Crystal & Symmetry & Method & Result \\
\hline
RhSbSe & Pca21 & r2SCAN & electron density-of-states effective mass 1.8 m₀; N$_{c}$ at 300 K 6e+19 cm^-3; energy distance from the lowest conduction band to the next 0.05 eV; effective mass of a hole (m*$_{h}$) 0.44 m₀; m*$_{DOS}$,h 1.4 m₀; N$_{V}$ (300 K) 4.1e+19 cm^-3 \\
CaWF$_{6}$ & R-3 & r2SCAN+U & electron density-of-states effective mass 6.4 m₀; N$_{c}$ at 300 K 4.1e+20 cm^-3; separation between the lowest conduction band and the next one of the same spin 2.19 eV; opposite-spin CB edge relative to the overall CB minimum 1.02 eV; effective mass of a hole (m*$_{h}$) 19 m₀; m*$_{DOS}$,h 15 m₀ \\
BaIrSbO6 & P312 & r2SCAN & electron density-of-states effective mass 27 m₀; N$_{c}$ at 300 K 3.6e+21 cm^-3; separation between the lowest conduction band and the next one of the same spin 0.00 eV; effective mass of a hole (m*$_{h}$) 2.6 m₀; m*$_{DOS}$,h 4.7 m₀; N$_{V}$ (300 K) 2.6e+20 cm^-3 \\
KAcTiS$_{4}$ & P2$_{1}$/m & r2SCAN+rVV10 & electron density-of-states effective mass 3.9 m₀; N$_{c}$ at 300 K 1.9e+20 cm^-3; energy distance from the lowest conduction band to the next 0.13 eV; effective mass of a hole (m*$_{h}$) 1.3 m₀; m*$_{DOS}$,h 2.9 m₀; N$_{V}$ (300 K) 1.2e+20 cm^-3 \\
Cs2La2TeS3 & P3m1 & r2SCAN+rVV10 & electron density-of-states effective mass 1.4 m₀; N$_{c}$ at 300 K 4.3e+19 cm^-3; energy distance from the lowest conduction band to the next 0.27 eV; effective mass of a hole (m*$_{h}$) 1.3 m₀; m*$_{DOS}$,h 2.6 m₀; N$_{V}$ (300 K) 1.1e+20 cm^-3 \\
BiCuZrS$_{4}$ & Imma & r2SCAN & electron density-of-states effective mass 0.39 m₀; N$_{c}$ at 300 K 6.2e+18 cm^-3; energy distance from the lowest conduction band to the next 0.78 eV; effective mass of a hole (m*$_{h}$) 0.63 m₀; m*$_{DOS}$,h 1.1 m₀; N$_{V}$ (300 K) 2.9e+19 cm^-3 \\
TlZnP$_{3}$O$_{9}$ & Pbcm & r2SCAN & electron density-of-states effective mass 1.2 m₀; N$_{c}$ at 300 K 3.4e+19 cm^-3; energy distance from the lowest conduction band to the next 0.00 eV; effective mass of a hole (m*$_{h}$) 6.5 m₀; m*$_{DOS}$,h 8.0 m₀; N$_{V}$ (300 K) 5.6e+20 cm^-3 \\
LuCrF$_{6}$ & Fm-3m & r2SCAN+U & electron density-of-states effective mass 42 m₀; N$_{c}$ at 300 K 6.9e+21 cm^-3; separation between the lowest conduction band and the next one of the same spin 0.00 eV; effective mass of a hole (m*$_{h}$) 14 m₀; m*$_{DOS}$,h 32 m₀; N$_{V}$ (300 K) 4.5e+21 cm^-3 \\
CsNaSi$_{2}$O$_{5}$ & Pna2$_{1}$ & r2SCAN & electron density-of-states effective mass 0.46 m₀; N$_{c}$ at 300 K 7.7e+18 cm^-3; energy distance from the lowest conduction band to the next 0.47 eV; effective mass of a hole (m*$_{h}$) 48 m₀; m*$_{DOS}$,h 23 m₀; N$_{V}$ (300 K) 2.9e+21 cm^-3 \\
CaHfO$_{3}$ (calcium hafnate) & R-3 & r2SCAN & electron density-of-states effective mass 0.62 m₀; N$_{c}$ at 300 K 1.2e+19 cm^-3; energy distance from the lowest conduction band to the next 0.79 eV; effective mass of a hole (m*$_{h}$) 3.4 m₀; m*$_{DOS}$,h 13 m₀; N$_{V}$ (300 K) 1.1e+21 cm^-3 \\
CrTa$_{2}$O$_{5}$N & C2/m & r2SCAN+U & electron density-of-states effective mass 1.7 m₀; N$_{c}$ at 300 K 5.5e+19 cm^-3; separation between the lowest conduction band and the next one of the same spin 0.15 eV; effective mass of a hole (m*$_{h}$) 8.0 m₀; m*$_{DOS}$,h 6.0 m₀; N$_{V}$ (300 K) 3.7e+20 cm^-3 \\
GaTaF$_{6}$ & Fm-3m & r2SCAN & electron density-of-states effective mass 14 m₀; N$_{c}$ at 300 K 1.3e+21 cm^-3; energy distance from the lowest conduction band to the next 0.00 eV; effective mass of a hole (m*$_{h}$) 1.2 m₀; m*$_{DOS}$,h 2.8 m₀; N$_{V}$ (300 K) 1.2e+20 cm^-3 \\
Rb2MoO4 & Pnma & r2SCAN & electron density-of-states effective mass 10 m₀; N$_{c}$ at 300 K 8.3e+20 cm^-3; energy distance from the lowest conduction band to the next 0.00 eV; effective mass of a hole (m*$_{h}$) 10 m₀; m*$_{DOS}$,h 8.1 m₀; N$_{V}$ (300 K) 5.8e+20 cm^-3 \\
Ba6NpO8 & Fm-3m & r2SCAN & electron density-of-states effective mass 1.6 m₀; N$_{c}$ at 300 K 5e+19 cm^-3; separation between the lowest conduction band and the next one of the same spin 0.00 eV; effective mass of a hole (m*$_{h}$) 26 m₀; m*$_{DOS}$,h 15 m₀; N$_{V}$ (300 K) 1.4e+21 cm^-3 \\
Ba$_{3}$Sr$_{4}$(BO$_{3}$)$_{3}$F$_{5}$ & P6$_{3}$mc & r2SCAN & electron density-of-states effective mass 1.8 m₀; N$_{c}$ at 300 K 5.9e+19 cm^-3; energy distance from the lowest conduction band to the next 0.17 eV; effective mass of a hole (m*$_{h}$) 40 m₀; m*$_{DOS}$,h 24 m₀; N$_{V}$ (300 K) 3e+21 cm^-3 \\
La6CmO12 & R-3 & r2SCAN & electron density-of-states effective mass 4.1 m₀; N$_{c}$ at 300 K 2.1e+20 cm^-3; separation between the lowest conduction band and the next one of the same spin 0.00 eV; opposite-spin CB edge relative to the overall CB minimum 1.65 eV; effective mass of a hole (m*$_{h}$) 7.4 m₀; m*$_{DOS}$,h 14 m₀ \\
SrAl$_{4}$Se$_{7}$ & Pmn2$_{1}$ & r2SCAN+rVV10 & electron density-of-states effective mass 0.68 m₀; N$_{c}$ at 300 K 1.4e+19 cm^-3; energy distance from the lowest conduction band to the next 0.12 eV; effective mass of a hole (m*$_{h}$) 2.8 m₀; m*$_{DOS}$,h 6.1 m₀; N$_{V}$ (300 K) 3.7e+20 cm^-3 \\
TlRuF5 & C2/c & r2SCAN & electron density-of-states effective mass 16 m₀; N$_{c}$ at 300 K 1.6e+21 cm^-3; separation between the lowest conduction band and the next one of the same spin 0.00 eV; effective mass of a hole (m*$_{h}$) 6.5 m₀; m*$_{DOS}$,h 9.8 m₀; N$_{V}$ (300 K) 7.7e+20 cm^-3 \\
InGa$_{2}$AlSe$_{6}$ & C2/c & r2SCAN+rVV10 & electron density-of-states effective mass 0.13 m₀; N$_{c}$ at 300 K 1.1e+18 cm^-3; energy distance from the lowest conduction band to the next 1.10 eV; effective mass of a hole (m*$_{h}$) 0.62 m₀; m*$_{DOS}$,h 2.2 m₀; N$_{V}$ (300 K) 8.1e+19 cm^-3 \\
NaMgUCl6 & P-31c & r2SCAN+U & electron density-of-states effective mass 9.9 m₀; N$_{c}$ at 300 K 7.8e+20 cm^-3; separation between the lowest conduction band and the next one of the same spin 0.00 eV; opposite-spin CB edge relative to the overall CB minimum 0.49 eV; m*$_{DOS}$,h 33 m₀; N$_{V}$ (300 K) 4.8e+21 cm^-3 \\
PtScTaO$_{6}$ & P4$_{2}$nm & r2SCAN & electron density-of-states effective mass 0.68 m₀; N$_{c}$ at 300 K 1.4e+19 cm^-3; energy distance from the lowest conduction band to the next 0.58 eV; effective mass of a hole (m*$_{h}$) 2.9 m₀; m*$_{DOS}$,h 6.3 m₀; N$_{V}$ (300 K) 4e+20 cm^-3 \\
Bi$_{14}$MoO$_{24}$ & I4/m & r2SCAN & electron density-of-states effective mass 0.68 m₀; N$_{c}$ at 300 K 1.4e+19 cm^-3; energy distance from the lowest conduction band to the next 1.92 eV; effective mass of a hole (m*$_{h}$) 3.8 m₀; m*$_{DOS}$,h 13 m₀; N$_{V}$ (300 K) 1.1e+21 cm^-3 \\
Cs3TiF8 & Cmcm & r2SCAN & electron density-of-states effective mass 16 m₀; N$_{c}$ at 300 K 1.5e+21 cm^-3; separation between the lowest conduction band and the next one of the same spin 0.00 eV; opposite-spin CB edge relative to the overall CB minimum 2.55 eV; effective mass of a hole (m*$_{h}$) 18 m₀; m*$_{DOS}$,h 9.9 m₀ \\
C$_{14}$H$_{6}$F$_{8}$Si & C2/c & r2SCAN+rVV10 & electron density-of-states effective mass 3.3 m₀; N$_{c}$ at 300 K 1.5e+20 cm^-3; energy distance from the lowest conduction band to the next 0.37 eV; effective mass of a hole (m*$_{h}$) 4.4 m₀; m*$_{DOS}$,h 7.6 m₀; N$_{V}$ (300 K) 5.3e+20 cm^-3 \\
Nd2Ru2O7 & Fd-3m & r2SCAN & electron density-of-states effective mass 1.2 m₀; N$_{c}$ at 300 K 3.5e+19 cm^-3; separation between the lowest conduction band and the next one of the same spin 0.21 eV; effective mass of a hole (m*$_{h}$) 4.8 m₀; m*$_{DOS}$,h 3.8 m₀; N$_{V}$ (300 K) 1.9e+20 cm^-3 \\
SrZnCo$_{2}$F$_{8}$ & P2/m & r2SCAN+U & electron density-of-states effective mass 13 m₀; N$_{c}$ at 300 K 1.2e+21 cm^-3; separation between the lowest conduction band and the next one of the same spin 0.00 eV; effective mass of a hole (m*$_{h}$) 37 m₀; m*$_{DOS}$,h 16 m₀; N$_{V}$ (300 K) 1.6e+21 cm^-3 \\
C$_{7}$H$_{7}$N$_{3}$O$_{2}$ & Pc & r2SCAN+rVV10 & electron density-of-states effective mass 4.6 m₀; N$_{c}$ at 300 K 2.5e+20 cm^-3; energy distance from the lowest conduction band to the next 0.06 eV; effective mass of a hole (m*$_{h}$) 11 m₀; m*$_{DOS}$,h 12 m₀; N$_{V}$ (300 K) 1.1e+21 cm^-3 \\
C$_{8}$H$_{9}$IO$_{2}$ & Cmc2$_{1}$ & r2SCAN+rVV10 & electron density-of-states effective mass 3.9 m₀; N$_{c}$ at 300 K 1.9e+20 cm^-3; energy distance from the lowest conduction band to the next 0.00 eV; effective mass of a hole (m*$_{h}$) 3.0 m₀; m*$_{DOS}$,h 3.1 m₀; N$_{V}$ (300 K) 1.4e+20 cm^-3 \\
Ga$_{3}$AlP$_{4}$ & I-42m & r2SCAN & electron density-of-states effective mass 1.3 m₀; N$_{c}$ at 300 K 3.5e+19 cm^-3; energy distance from the lowest conduction band to the next 0.00 eV; effective mass of a hole (m*$_{h}$) 0.46 m₀; m*$_{DOS}$,h 1.5 m₀; N$_{V}$ (300 K) 4.6e+19 cm^-3 \\
Li3Y3HfS8 & R-3m & r2SCAN & electron density-of-states effective mass 0.61 m₀; N$_{c}$ at 300 K 1.2e+19 cm^-3; energy distance from the lowest conduction band to the next 0.16 eV; effective mass of a hole (m*$_{h}$) 1.1 m₀; m*$_{DOS}$,h 3.2 m₀; N$_{V}$ (300 K) 1.5e+20 cm^-3 \\
Ba4SrTe5 & R-3m & r2SCAN+rVV10 & electron density-of-states effective mass 0.97 m₀; N$_{c}$ at 300 K 2.4e+19 cm^-3; energy distance from the lowest conduction band to the next 0.38 eV; effective mass of a hole (m*$_{h}$) 0.73 m₀; m*$_{DOS}$,h 1.2 m₀; N$_{V}$ (300 K) 3.2e+19 cm^-3 \\
GdBi2O4Cl & P4/mmm & r2SCAN & electron density-of-states effective mass 0.31 m₀; N$_{c}$ at 300 K 4.2e+18 cm^-3; separation between the lowest conduction band and the next one of the same spin 2.27 eV; effective mass of a hole (m*$_{h}$) 1.2 m₀; m*$_{DOS}$,h 2.6 m₀; N$_{V}$ (300 K) 1.1e+20 cm^-3 \\